InGaZnO4 quenched into the amorphous state at 3 K ps⁻¹, O atom (neighbours Ga at 1.82 Å (which has 4 O), Zn at 1.98 Å (4 O), Zn at 2.02 Å (5 O), Zn at 2.11 Å (5 O)), pristine, quenched model 6, 1 eV broadening, energies calibrated against the measured ZnO peak by r2SCAN with half a core hole (remark: such values missed their lab check; a learned potential made the glass) → leading-edge position of the O K-edge XAS at σ_abs = 0.25 Mb 532.30 eV, center of gravity of the O K-edge absorption from 528 to 548 eV 539.46 eV, X-ray absorption peak energy Ep (O K edge, 1st of 2 peaks) 534.6 eV, O K-edge XAS peak position (peak 2 of 2) 538.0 eV
amorphous GaZnO_x (Ga/Zn = 1/5), O atom (neighbours Zn at 1.84 Å (which has 3 O), Zn at 1.89 Å (4 O), Zn at 1.94 Å (4 O); 2.89 Å from the defect) at an O vacancy (charge 0; the missing O was bonded to 1 Ga and 2 Zn; nearest metals Ga at 1.6 Å, Zn at 1.7 Å, Zn at 2.4 Å, Zn at 2.8 Å and Zn at 2.8 Å), 1 eV line broadening, absolute energy scale set by the measured peak of ZnO by LAK with a full core hole on r2SCAN geometries (remark: such values missed their lab check; a learned potential made the glass) → leading-edge position of the O K-edge XAS at σ_abs = 0.25 Mb 531.12 eV, center of gravity of the O K-edge absorption from 528 to 548 eV 538.45 eV, X-ray absorption peak energy Ep (O K edge, 1st of 2 peaks) 533.3 eV, O K-edge XAS peak position (peak 2 of 2) 536.5 eV
amorphous GaZnO_x (Ga/Zn = 2/1), O atom (neighbours Ga at 1.83 Å (which has 4 O), Ga at 1.84 Å (5 O), Zn at 2.02 Å (4 O)), pristine, quenched model 4, 1 eV broadening, energies calibrated against the measured ZnO peak by r2SCAN with half a core hole (remark: such values missed their lab check; a learned potential made the glass) → leading-edge position of the O K-edge XAS at σ_abs = 0.25 Mb 532.96 eV, center of gravity of the O K-edge absorption from 528 to 548 eV 539.05 eV, X-ray absorption peak energy Ep (O K edge, 1st of 2 peaks) 537.0 eV, O K-edge XAS peak position (peak 2 of 2) 547.3 eV
amorphous multicomponent oxide with In, Ga and Zn cations in a mole ratio of 1:4:1, O atom (neighbours Ga at 1.87 Å (which has 4 O), Zn at 1.92 Å (4 O), In at 2.21 Å (6 O)), pristine, quenched model 1, 1 eV broadening, energies calibrated against the measured ZnO peak by r2SCAN with half a core hole (remark: such values missed their lab check; a learned potential made the glass) → leading-edge position of the O K-edge XAS at σ_abs = 0.25 Mb 531.85 eV, center of gravity of the O K-edge absorption from 528 to 548 eV 538.66 eV, X-ray absorption peak energy Ep (O K edge, 1st of 3 peaks) 534.2 eV, O K-edge XAS peak position (peak 2 of 3) 537.5 eV, O K-edge photoabsorption peak location (no. 3 of 3) 542.7 eV
amorphous In-Ga-Zn oxide (In:Ga:Zn = 3:1:1), random O atom, defect-free by r2SCAN with a full core hole (remark: such values missed their lab check; a learned potential made the glass) → mean O K-edge absorption threshold energy over the 5 sites coordinated to 2 In and 2 Zn (defined at 0.25 Mb, 1 eV broadening, energy axis calibrated on the measured ZnO peak) 531.69 eV, O K-edge onset for O bonded to 3 In (σ = 0.25 Mb, 1 eV broadening, calibrated to expt. ZnO peak, avg. of 9 sites) 531.24 eV, mean O K-edge absorption threshold energy over the 9 sites coordinated to 3 In and 1 Ga (defined at 0.25 Mb, 1 eV broadening, energy axis calibrated on the measured ZnO peak) 532.00 eV, mean O K-edge absorption threshold energy over the 5 sites coordinated to 3 In and 1 Zn (defined at 0.25 Mb, 1 eV broadening, energy axis calibrated on the measured ZnO peak) 531.85 eV, O K-edge onset for O bonded to 4 In (σ = 0.25 Mb, 1 eV broadening, calibrated to expt. ZnO peak, avg. of 6 sites) 531.58 eV, mean O K-edge centroid energy for 64 sites (528–548 eV window, 1 eV broadening, calibrated against the experimental ZnO peak) 538.40 eV
amorphous multicomponent oxide with In, Ga and Zn cations in a mole ratio of 3:2:1, O atom (neighbours Ga at 1.90 Å (which has 5 O), Zn at 1.99 Å (5 O), In at 2.10 Å (6 O); 2.47 Å from the defect) at an O vacancy (charge 0; the missing O was bonded to 1 In and 2 Ga; nearest metals Ga at 1.5 Å, Ga at 1.7 Å, In at 2.7 Å, Ga at 3.3 Å and Zn at 3.6 Å), 1 eV line broadening, absolute energy scale set by the measured peak of ZnO by r2SCAN with a full core hole (remark: such values missed their lab check; a learned potential made the glass) → leading-edge position of the O K-edge XAS at σ_abs = 0.25 Mb 531.56 eV, center of gravity of the O K-edge absorption from 528 to 548 eV 538.39 eV, X-ray absorption peak energy Ep (O K edge, 1st of 2 peaks) 534.3 eV, O K-edge XAS peak position (peak 2 of 2) 539.2 eV
amorphous InZnO_x (In/Zn = 5/1), O atom (of a hydroxyl; neighbours In at 2.26 Å (which has 6 O), In at 2.32 Å (5 O), In at 2.41 Å (6 O); H at 0.990 Å; 0.99 Å from the defect) at interstitial H (charge +1; as a hydroxyl; nearest metals In at 2.6 Å, In at 2.7 Å, In at 2.9 Å, In at 3.0 Å and In at 3.2 Å), 1 eV line broadening, absolute energy scale set by the measured peak of ZnO by LAK with a full core hole on r2SCAN geometries (remark: such values missed their lab check; a learned potential made the glass) → leading-edge position of the O K-edge XAS at σ_abs = 0.25 Mb 532.96 eV, center of gravity of the O K-edge absorption from 528 to 548 eV 539.03 eV, X-ray absorption peak energy Ep (O K edge, 1st of 3 peaks) 534.9 eV, O K-edge XAS peak position (peak 2 of 3) 536.5 eV, O K-edge photoabsorption peak location (no. 3 of 3) 539.2 eV
amorphous In-Ga-Zn oxide (In:Ga:Zn = 2:3:1), O atom (neighbours Ga at 1.81 Å (which has 4 O), Zn at 1.90 Å (4 O), Zn at 2.00 Å (3 O); 3.02 Å from the defect) at an O vacancy (charge 0; the missing O was bonded to 2 In, 1 Ga and 1 Zn; nearest metals Zn at 1.4 Å, In at 1.8 Å, In at 2.3 Å, Ga at 2.7 Å and Ga at 3.8 Å), 1 eV broadening, energy scale calibrated to ZnO's measured peak by r2SCAN with a full core hole (remark: such values missed their lab check; a learned potential made the glass) → leading-edge position of the O K-edge XAS at σ_abs = 0.25 Mb 532.16 eV, center of gravity of the O K-edge absorption from 528 to 548 eV 538.66 eV, X-ray absorption peak energy Ep (O K edge, 1st of 3 peaks) 535.5 eV, O K-edge XAS peak position (peak 2 of 3) 540.7 eV, O K-edge photoabsorption peak location (no. 3 of 3) 545.6 eV